Computed values

| compound | symmetry | theory | mass per unit volume [g/cm³] | energy relative to the most stable decomposition products [meV per atom] | cohesive energy per atom [eV per atom] | total density of states (TDOS) at EF [per eV per atom] |
|---|---|---|---|---|---|---|
| Mn2Be3Si | R-3m, No. 166 | r2SCAN | 4.64 | 9 | 4.01 | 0.39 |